Calculated properties

* Si(100)-(2×1) slab fully H-capped at the dimers, one H per dimer atom, etch step (*Ge)2(*GeH)SiF + HF(g) + H2O(g) → (*Ge)2SiF2 + *GeH2 + H2O(g) (HF breaking the Si-Ge dimer bond, with H2O as the proton's relay; Ge in place of three of the site's Si neighbours), 1.18 nm² supercell: RPBE//r2SCAN+rVV10 (remark: r2SCAN+rVV10 missed its lab check on barriers; a higher saddle may lie on the way; a lower path may exist; the saddle covers only a later part of the step; the saddle covers only part of the step) reverse barrier (from the adsorbed products) 1.74 eV
* α-cristobalite SiO2(101) with 4.9 single silanols per nm², reaction O-H* + SiMe2(NMe2)2 → O-SiMe2(NMe2)* + HNMe2 (first ligand exchange), 1.63 nm² cell: r2SCAN+rVV10 (remark: this method missed its lab check on barriers; a higher saddle may lie on the way; the by-product is still bonded) reverse barrier (from the adsorbed products) 0.01 eV